compound; symmetry; system; method; remark; lowest zone-center optical phonon frequency (negative if imaginary) [1/cm]
Ca2Rh3As; R-3m; biaxially strained by -0.5% in the (0001) plane; HSE06 hybrid DFT; -; 96.60
In2BiSbSe4; P2/m; biaxially strained by -1.6% in the (001) plane; PET-OMAD-S (machine-learned potential); -; 42.37
TaWSi2As2; P4mm; -; PET-OMAD-S (machine-learned potential); -; 105.9
ordered InOI0.75Br0.25; Cm; -; r2SCAN+D3(BJ); -; -53.84
Al4PSb3; P3m1; -; DFT (PBEsol); -; 40.02
VAu3; I4/mmm; -; DFT (PBEsol); not the ground state; 93.00
Cs2LiAgThO4; Cm; -; r2SCAN meta-GGA; -; 48.36
MnAu5; Cmmm; -; PET-OMat-S (machine-learned potential); -; 56.34
Ti3Pt3Ge2C; I-4m2; -; DFT (PBEsol); -; 66.71
ordered Ga0.4Al0.6N; I4/mmm; 2 GPa; r2SCAN meta-GGA; doubtful: the result may have an error that comes from the set-up or the analysis; 133.0
Hf4N; Pm-3m; ε_[001] = -0.75%, uniaxial; PET-OMat-S (machine-learned potential); -; 105.2
hexagonal ZnTe; P63mc; biaxially strained by +1% in the (11-20) plane; MACE-MPA-0 (machine-learned potential); -; 42.98
Cd3STe2; Imm2; biaxially strained by -2% in the (001) plane; Stillinger-Weber (force field); -; 68.17
KMnSe2; I-4m2; -; PET-OMat-S (machine-learned potential); -; 58.45
Y3Sb2Te; P-3m1; -; SevenNet-0 (machine-learned potential); -; 67.46
MnRh2Al3; P4/mmm; biaxially strained by +1% in the (110) plane; DFT (PBEsol); -; 117.2